| Formula | Space group | Case | Functional | Remark | Surface energy γ [J/m²] |
|---|---|---|---|---|---|
| GaHf2N(10-10) | P6_3/mmc | 5.5 Å film | HSE06 | doubtful: it includes the strain energy of another functional's geometry | 2.12 |
| Ni3Co2(110) | I4/mmm | 5.2 Å film | SevenNet-l3i5 (machine-learned potential) | - | 2.37 |
| Zr2YCa3N6(010) | C2/m | 15.1 Å film | r²SCAN | - | 2.03 |
| TaCrC2(110) | P4/mmm | 6.5 Å film | MACE-MPA-0 (machine-learned potential) | - | 1.66 |
| Cu2NiCo2(110) | I4mm | 5.2 Å film | HISS | doubtful: it includes the strain energy of another functional's geometry | 1.16 |
| SnCa3Se4(110) | P4/mmm | 5.9 Å film | r²SCAN+SOC | - | 0.35 |
| Sn2Au3Ge2(001) | C2/m | 12.5 Å film | r²SCAN | - | 0.78 |
| Ga2ZnTi5(100) | I4/mmm | 7.9 Å film | LDA | doubtful: it includes the strain energy of another functional's geometry | 2.14 |
| Co2B(100) | I4/mcm | 9.8 Å film | HSE06 | doubtful: it includes the strain energy of another functional's geometry | 2.54 |
| AgIr3Sc4(11-20) | R-3m | 11.4 Å film | LDA | doubtful: it includes the strain energy of another functional's geometry | 1.95 |
| Ca2Ru3O8 | C2/m | (110) surface, 5.0 Å film | HSE06 | doubtful: it includes the strain energy of another functional's geometry | 0.90 |
| ZrLi2O3(010) | Cmmm | 9.5 Å film | r²SCAN | - | 0.67 |
| cuprite Cu2O(311) | - | 5.1 Å film | PBEsol | - | 0.69 |
| PtCuSb(001) | Cmce | 12.9 Å film | HISS | doubtful: it includes the strain energy of another functional's geometry | 1.27 |
| Ti4IrRh | P4/mmm | (101) surface, 8.7 Å film | optB88-vdW | doubtful: it includes the strain energy of another functional's geometry | 2.64 |
| Al2Fe5(10-11) | R-3m | 10.2 Å film | PBEsol | - | 2.84 |
| AgZr4Hf(110) | P4/mmm | 6.6 Å film | PET-OMat-S (machine-learned potential) | - | 1.46 |
| BiHfSr2O6(010) | P2_1/c | 6.0 Å film | PBEsol | - | 0.97 |
| In5Hf2(100) | P4/mbm | 15.3 Å film | HSE06 | doubtful: it includes the strain energy of another functional's geometry | 1.27 |
| Cr2GdSi2(100) | I4/mmm | 7.6 Å film | PBEsol | doubtful: the cells may be in different spin or electronic states, so their differences needn't come from the stated change | 2.12 |
| HfB(001) | Cmcm | 11.2 Å film | optB88-vdW | doubtful: it includes the strain energy of another functional's geometry | 2.85 |
| Mg4Ag5Zn | P4/mmm | (110) surface, 4.6 Å film | vdW-DF-cx | doubtful: it includes the strain energy of another functional's geometry | 1.18 |
| SrNi4Ga2 | I4/mcm | (101) surface, 13.1 Å film | r²SCAN+rVV10 | - | 1.54 |
| Fe3RhCo2 | P4/mmm | (110) surface, 6.0 Å film | PET-OMat-S (machine-learned potential) | - | 2.18 |
| Al4RhIr2Ti(11-20) | R-3m | 8.5 Å film | HISS | not the ground state; doubtful: it includes the strain energy of another functional's geometry | 1.92 |
| Rh4TiMg3(11-20) | R-3m | 6.5 Å film | HSE06 | doubtful: it includes the strain energy of another functional's geometry | 1.81 |
| ZnLi4N2(11-20) | R-3m | 7.2 Å film | mBEEF | doubtful: it includes the strain energy of another functional's geometry | 0.81 |
| PdBaAs(11-20) | P-6m2 | 6.5 Å film | r²SCAN | - | 0.87 |
| Nb2TiN3(11-20) | P-6m2 | 8.7 Å film | BEEF-vdW | doubtful: it includes the strain energy of another functional's geometry | 2.75 |
| YPdAl | Pnma | (001) surface, 11.5 Å film | r²SCAN+D3(BJ)-ATM | - | 1.70 |
| NpTe(110) | Fm-3m | 10.8 Å film | PBEsol | - | 1.04 |
| SnCd2SiP4(100) | I-4 | 5.8 Å film | HISS | doubtful: it includes the strain energy of another functional's geometry | 0.85 |